Computed values

According to HSE06, Ca2LaAsO6 [No. 14] has a calculated VBM–CBM gap of 4.8 eV.
According to rev-vdW-DF2, Ga4Al4TeSe7 [No. 156] ((0001) in-plane biaxial strain of -1.5%) has a calculated VBM–CBM gap of 0.5 eV.
According to PBEsol, BeCd6Se7 [No. 146] has a calculated VBM–CBM gap of 0.8 eV.
At the PBEsol level, La2BiAs [No. 123] (1.5 GPa) shows a calculated VBM–CBM gap of 0.0 eV.
At the MS2 level, Sr2CoWO6 [No. 225] shows a calculated VBM–CBM gap of 0.0 eV.
According to r2SCAN, HfMgTi2Sb2 [No. 107] (keeping the HfMgTi2Bi2 lattice) has a calculated VBM–CBM gap of 0.0 eV.
At the CAM-B3LYP level, orthorhombic Bi2S3 ((100) in-plane biaxial strain of -1.5%) shows a calculated VBM–CBM gap of 4.5 eV. As measured, unstrained Bi2S3 (Pnma) has a band gap of 1.3 eV (direct).
According to HISS, Ni7AgCuSn3 [No. 44] has a calculated VBM–CBM gap of 0.0 eV.
According to HSE06, La4Ga3 [R-3] has a calculated VBM–CBM gap of 0.0 eV.
At the HSE06 level, Y3ScPt4Ag4 [Cm] (+3.6% uniaxial strain along [100], other dimensions held) shows a calculated VBM–CBM gap of 0.0 eV.
According to HISS, Nb7Co [Im-3m] has a calculated VBM–CBM gap of 0.0 eV.
At the rMS-RPBEl level, ScPt2Zn [No. 123] shows a calculated VBM–CBM gap of 0.0 eV.
At the GW (G0W0 from r2SCAN) level, Na6H4ClF [C2/m] shows a calculated VBM–CBM gap of 6.6 eV.
At the PBEsol level, Hf2FeN [No. 194] shows a calculated VBM–CBM gap of 0.0 eV.
At the PBEsol level, Ti6IrCo [No. 139] (applied [110]–[001] shear of +2.25%) shows a calculated VBM–CBM gap of 0.0 eV.
According to HSEsol, PtCo3Ni [No. 160] (uniaxial strain ε = -0.75% along [010]) has a calculated VBM–CBM gap of 0.0 eV.
At the LAK level, BaCdH4F8 [No. 22] shows a calculated VBM–CBM gap of 6.3 eV.
According to PBEsol+SOC, Ag8Fe [No. 139] (remark: not the ground state) has a calculated VBM–CBM gap of 0.0 eV.
According to vdW-DF3-opt1, CdIn4P4S [R3m] (-1% biaxial strain in the (0001) plane) has a calculated VBM–CBM gap of 0.4 eV.
According to LDA, Sc2GeSe [No. 156] has a calculated VBM–CBM gap of 0.0 eV.
According to HSE06, ZrTiSSe3 [Pm] has a calculated VBM–CBM gap of 0.5 eV.
At the PBEsol level, rock-salt YN [Fm-3m] (remark: doubtful: the gap is so narrow that the bands may be crossed or inverted) shows a calculated VBM–CBM gap of 0.1 eV. In experiments on YN (Fm-3m), the band gap is 1.5 eV.
At the HSE06 level, Lu4AsTe3 [Cmmm] (on the lattice of Sc4AsTe3) shows a calculated VBM–CBM gap of 0.0 eV.
According to r2SCAN, inverse Heusler Mn2CoGe [F-43m] (-2.25% biaxial strain in the (001) plane) has a calculated VBM–CBM gap of 0.0 eV.